First-principles data

## trigonal GaSc<sub>3</sub>O<sub>6</sub> (P-3m1, trigonal)
DFT (LDA) results
remark: doubtful: it includes the strain energy of another functional's geometry
formation energy per atom: -3.3 eV/atom

## tetragonal YLiS<sub>2</sub> (I-42d, tetragonal)
DFT-r2SCAN results
formation energy per atom: -1.9 eV/atom

## rhombohedral In<sub>7</sub>P<sub>6</sub>As (R3m, rhombohedral)
optB86b-vdW results
remark: doubtful: it includes the strain energy of another functional's geometry
formation energy per atom: -0.2 eV/atom

## trigonal Zn<sub>2</sub>Au<sub>2</sub>LaMg (P-3m1, trigonal)
vdW-DF2 results
formation energy per atom: -0.6 eV/atom

## tetragonal Cu<sub>2</sub>ScLa (P4/mmm, tetragonal)
r2SCAN+SOC results
formation energy per atom: -0.2 eV/atom

## monoclinic ordered Hf<sub>0.5</sub>Ti<sub>0.5</sub>Se<sub>2</sub> (C2/c, monoclinic)
DFT (LDA) results
remark: doubtful: it includes the strain energy of another functional's geometry
formation energy per atom: -1.3 eV/atom

## cubic PtIrScMg (F-43m, cubic)
mBEEF results
formation energy per atom: -0.9 eV/atom

## monoclinic AlIn<sub>2</sub>P<sub>2</sub>Sb (Cm, monoclinic)
PET-OMat-S (machine-learned potential) results
formation energy per atom: -0.2 eV/atom